Computed values

formula; system; theory; remark; valence band maximum below the vacuum level [eV]
ZrHfS₂Se₂; nanosheet, biaxial strain ε_∥ = +2%; GGA-PBE; -; 6.00
PtSSe; nanosheet; HSE06@PBE; doubtful; 6.61
NbWReS6; sheet, -1% uniaxial strain in its plane, at right angles to a shortest lattice vector; LDA; -; 5.97
BiSbTe₃; nanosheet; PBE0@PBE; -; 5.71